Simulation summary

With PET-MAD-S 1.6 (machine-learned potential), we obtain for SrMgS2 (R-3m, no. 166) (uniaxial ε_[11-20] = +2%, ε⊥ = 0) a strain energy per atom of 2.731 meV/atom and a uniaxial tensile stress (negative in compression) of 1.945 GPa.

Calculations on LaH2F (P6/mmm, no. 191) (-2% strain applied along the [11-20] axis) with WC yield a strain energy per atom of 2.113 meV/atom and a uniaxial tensile stress (negative in compression) of -2.050 GPa.

Calculations on a two-dimensional crystal of NbMoS4 (biaxial in-plane strain ε = +1%) with PET-OMat-S (machine-learned potential) yield a strain energy per atom of 2.629 meV/atom and an average in-plane stress (tensile positive) of 1.331 N/m.

Calculations on Ge3Cl8 (P2_1/c, no. 14) (+1.6% strain applied along the [010] axis) with rev-vdW-DF2 yield a strain energy per atom of 0.637 meV/atom and a uniaxial tensile stress (negative in compression) of 0.487 GPa.

Calculations on PtNiO4 (C2/m, no. 12) (ε_biax = -3% in the (100) plane, all other strains zero) with rev-vdW-DF2 yield a strain energy per atom of 27.56 meV/atom and an average in-plane normal stress (+ tensile, − compressive) of -14.15 GPa.

Calculations on Cd4SSe2Te (Pm, no. 6) (+1% equibiaxial strain in (001)) with LDA yield a strain energy per atom of 1.335 meV/atom and an average in-plane normal stress (+ tensile, − compressive) of 0.748 GPa.

Calculations on cubic strontium fluoride (+1% equibiaxial strain in (110)) with PET-OMat-S (machine-learned potential) yield a strain energy per atom of 1.197 meV/atom and an average in-plane normal stress (+ tensile, − compressive) of 1.124 GPa.

With MACE-MPA-0+D3(BJ) (machine-learned potential), we obtain for alpha-antimony(III) oxide (ε_biax = +1% in the (001) plane, all other strains zero) a strain energy per atom of 0.528 meV/atom and an average in-plane normal stress (+ tensile, − compressive) of 0.464 GPa.

Calculations on CuGaW2O8 (C2/c, no. 15) (+2% equibiaxial strain in (100)) with r2SCAN yield a strain energy per atom of 7.096 meV/atom and an average in-plane normal stress (+ tensile, − compressive) of 5.455 GPa.

With PBEsol, we obtain for GaAlAsSb (P3m1, no. 156) (ε_biax = +2% in the (0001) plane, all other strains zero) a strain energy per atom of 9.090 meV/atom and an average in-plane normal stress (+ tensile, − compressive) of 2.803 GPa.

Calculations on Ta3NbS7Se (P3m1) (-3% biaxial strain in the (0001) plane) with PBE+D3(BJ) yield a strain energy per atom of 28.15 meV/atom and an average in-plane normal stress (+ tensile, − compressive) of -8.297 GPa.

Calculations on Ni9Sn2Sb (I4/mmm, no. 139) (-3% strain applied along the [100] axis) with PBE yield a strain energy per atom of 4.392 meV/atom and a uniaxial tensile stress (negative in compression) of -3.461 GPa.

With PET-OMAD-S (machine-learned potential), we obtain for beta-tridymite SiO2 (P63/mmc) (-2% biaxial strain in the (11-20) plane) a strain energy per atom of 9.333 meV/atom and an average in-plane normal stress (+ tensile, − compressive) of -4.313 GPa.

With PBE, we obtain for ordered NiSi0.25Ge0.75 (Pm, no. 6) (ε_biax = +3% in the (100) plane, all other strains zero) (remark: doubtful) a strain energy per atom of 20.34 meV/atom.

Calculations on BN (P-6m2) (-0.8% biaxial strain in the (0001) plane) with GFN1-xTB (tight binding) yield a strain energy per atom of 4.068 meV/atom and an average in-plane normal stress (+ tensile, − compressive) of -8.976 GPa.

Calculations on Hg6S2Se3Te (P3m1) (+1% biaxial strain in the (0001) plane) with LDA yield a strain energy per atom of 1.554 meV/atom and an average in-plane normal stress (+ tensile, − compressive) of 0.893 GPa.

With SevenNet-l3i5 (machine-learned potential), we obtain for rocksalt aluminum nitride (-1% strain applied along the [111] axis) a strain energy per atom of 1.630 meV/atom and a uniaxial tensile stress (negative in compression) of -6.239 GPa.

Calculations on Ag5CuSn2 (Pmm2) (+1.5% uniaxial strain along [100]) with MACE-MPA-0 (machine-learned potential) yield a strain energy per atom of 0.655 meV/atom and a uniaxial tensile stress (negative in compression) of 0.731 GPa.

With PBEsol, we obtain for Zn4SnSiO8 (I-4) (-1% biaxial strain in the (110) plane) a strain energy per atom of 1.320 meV/atom and an average in-plane normal stress (+ tensile, − compressive) of -1.691 GPa.

Calculations on MgZnO2 (R-3m) (+2% biaxial strain in the (0001) plane, other dimensions held) with PBE yield a strain energy per atom of 8.709 meV/atom and an average in-plane normal stress (+ tensile, − compressive) of 7.115 GPa.

With PET-MAD-S 1.6 (machine-learned potential), we obtain for Ga5AlAs6 (R3) (+3.6% biaxial strain in the (0001) plane, other dimensions held) a strain energy per atom of 28.19 meV/atom and an average in-plane normal stress (+ tensile, − compressive) of 5.118 GPa.

With PBE, we obtain for 3C-germanium carbide (uniaxial ε_[111] = +3.6%, ε⊥ = 0) a strain energy per atom of 19.27 meV/atom and a uniaxial tensile stress (negative in compression) of 13.54 GPa.

Calculations on GeSi2 (P-3m1, no. 164) (ε_biax = -3.6% in the (0001) plane, all other strains zero) with Tersoff (force field) yield a strain energy per atom of 41.31 meV/atom and an average in-plane normal stress (+ tensile, − compressive) of -9.485 GPa.

Calculations on Si2VMo2N5 (R3m, no. 160) (uniaxial ε_[0001] = +1.5%, ε⊥ = 0) with PET-OMAD-S (machine-learned potential) yield a strain energy per atom of 3.082 meV/atom and a uniaxial tensile stress (negative in compression) of 7.525 GPa.